Calculated properties

| Crystal | System | Theory | Remark | Result |
|---|---|---|---|---|
| AlBrI₃(ads) → AlI₃(ads) + Br(ads) on Al-terminated D023-ZrAl₃(110) | - | RPBE//rev-vdW-DF2 | this method puts whole depositions too far uphill | reaction energy with each species adsorbed separately -1.03 eV |
| amorphous indium gallium zinc oxide with an atomic ratio of In:Ga:Zn = 2:3:1 | O atom (bonded to 3 In; 3.32 Å from the defect) at an O vacancy with one H 2.5 Å away (charge -1; as H on metal; the missing O was bonded to 2 In, 1 Ga and 1 Zn; the metals nearest to the vacant site are In at 1.6 Å, Ga at 1.7 Å, Zn at 2.3 Å, In at 2.6 Å and In at 3.5 Å) | HSE06 on r2SCAN geometries | such values missed their lab check; a learned potential made the glass; metals trap two of the electrons, and in HSE06 such forms are almost never as stable as charge +1 | ¹⁷O QCC (C_Q) 4.97 MHz |
| a single Si adatom on Rh(100) | - | transition-state theory on RPBE with r2SCAN+rVV10's prefactor | the same calculation in r2SCAN+rVV10 missed its lab check on barriers; the prefactor is assumed, and may be tenfold off | rate constant k_ex(25 °C) per path for exchange with a surface atom 0.12 s⁻¹; rate constant k_ex(100 °C) per path for exchange with a surface atom 72 s⁻¹; rate constant k_ex(250 °C) per path for exchange with a surface atom 110000 s⁻¹; rate constant k_ex(400 °C) per path for exchange with a surface atom 6.2e+06 s⁻¹ |
| wurtzite gallium(III) nitride | Moᵢ, charge +3, spin 3/2, about Cs symmetry, nucleus: Ga with 4 N at 1.91 to 2.02 Å, 2.81 Å from the atom with the most spin | r2SCAN on HSE06 geometries | the isotropic part lacks core polarization; in a test radical the isotropic part was over 25% off the all-electron value | A_iso(⁶⁹Ga) 8.03 MHz; b(⁶⁹Ga) (axial hf term, A∥ = a + 2b) -0.36 MHz |